First-principles data

wurtzite GaN with Sc on 25% of the cation sites, stress-free, one quasi-random Ga36Sc12N48 cell, single domain / HSE06 (remark: not checked against measurements) / piezoelectric constant e33: 1.45 C/m² / piezoelectric constant e31: -0.50 C/m² / piezoelectric constant e15: -0.25 C/m² / piezoelectric constant e31,f of a clamped film: -1.13 C/m²
wurtzite Al0.67Sc0.33N with Ti on 2.08% of the cation sites and C on 2.08% of the anion sites, stress-free, one quasi-random Al31Sc16TiCN47 cell, single domain / r²SCAN+rVV10 (remark: not checked against measurements) / piezoelectric constant e33: 2.62 C/m² / piezoelectric constant e31: -0.76 C/m² / piezoelectric constant e15: -0.23 C/m² / piezoelectric constant e31,f of a clamped film: -2.51 C/m²